hydroxylated monoclinic HfO2(-111) surface bearing 2.3 terminal OH/nm² and 2.3 bridging OH/nm², after 1.5 OH/nm² were substituted by Cl, 1.31 nm² cell / r2SCAN+rVV10 / mean Bader charge of added Cl bonded to 1 Hf: -0.74 e / mean bonded Cl-Hf interatomic distance, added Cl attached to 1 Hf: 2.580 Å